Calculated properties

Task: estimate the GGA-PBEsol result for substitutional As on the Si site in tetragonal Co2HfSi2 (I4/mmm, no. 139) (1 in 10).
Answer: substitution energy E_sub 0.71 eV

Task: estimate the revTPSS result for substitutional As on the Sb site in rhombohedral Bi5Sb3 (R3m, no. 160) (1 in 12) (remark: doubtful: it includes the strain energy of another functional's geometry).
Answer: substitution energy E_sub 0.06 eV

Task: estimate the r²SCAN result for substitutional Si on the N site (next to 1 In, 2 Sc and 3 Y) in tetragonal Y2ScInN4 (I-4m2, no. 119) (1 in 16) (remark: doubtful: it includes the strain energy of another functional's geometry).
Answer: substitution energy E_sub 5.93 eV

Task: estimate the PET-OMat-S (machine-learned potential) result for substitutional Mn on the Si site in monoclinic Ge5Si (P2_1, no. 4) (1 in 4).
Answer: substitution energy E_sub 1.61 eV

Task: estimate the r²SCAN result for substitutional Sr on the Sc site in hexagonal ScCu2N2Cl (P-6m2, no. 187) (1 in 4).
Answer: substitution energy E_sub 3.68 eV

Task: estimate the GGA-PBEsol result for substitutional Au on the Tl site in cubic Zr3Tl (Pm-3n, no. 223) (1 in 8).
Answer: substitution energy E_sub -1.08 eV

Q: What does MACE-MPA-0 (machine-learned potential) give for substitutional Ca on the Ag site in orthorhombic SrAg2ZrTe4 (Cmm2, no. 35) (1 in 8)?
A: The substitution energy E_sub is -2.90 eV.

Task: estimate the GGA-PBE result for Hg substituting for Al (3-fold site) in Al2NP (P3m1) (under -0.5% of biaxial strain in the (0001) plane (on the ordered crystal's own axes), 1 in 18) (remark: doubtful: it includes the strain energy of another functional's geometry).
Answer: substitution energy E_sub 1.94 eV

Q: What does PET-MAD-S 1.6 (machine-learned potential) give for As substituting for Si in Ge7Si (R3) (1 in 4)?
A: The substitution energy E_sub is -0.16 eV.

Q: What does optB86b-vdW give for P substituting for Si (site 5 of 5) in Ge3Si5 (P1) (1 in 20) (remark: doubtful: it includes the strain energy of another functional's geometry)?
A: The substitution energy E_sub is 0.32 eV.

Task: estimate the GGA-PBE result for substitutional Si on the As site (next to 1 B) in trigonal Al2BAs3 (P3m1, no. 156) (1 in 12).
Answer: substitution energy E_sub 1.35 eV

Q: What does GGA-PBEsol give for substitutional Sn on the Ge site (next to 4 Ge) in tetragonal Ge2Si (I-4m2, no. 119) (1 in 20)?
A: The substitution energy E_sub is 0.27 eV.

Q: What does GGA-PBEsol give for substitutional Si on the Al site in tetragonal AlPO4 (I-4, no. 82) (1 in 5)?
A: The substitution energy E_sub is 4.42 eV.

Q: What does PET-OMat-S+D3(BJ) (machine-learned potential) give for substitutional Ti on the Sb site (site 2 of 3) in monoclinic BiSb3Te6 (Cm, no. 8) (1 in 9)?
A: The substitution energy E_sub is -1.09 eV.

Task: estimate the rev-vdW-DF2 result for substitutional Sb on the Mo site in hexagonal NbMoS2Se2 (P-6m2, no. 187) (1 in 4).
Answer: substitution energy E_sub 4.34 eV

Q: What does GGA-PBEsol give for Al substituting for Ti in TiO2 (I41/amd) (under +2.4% of biaxial strain in the (001) plane, 1 in 8)?
A: The substitution energy E_sub is 3.18 eV.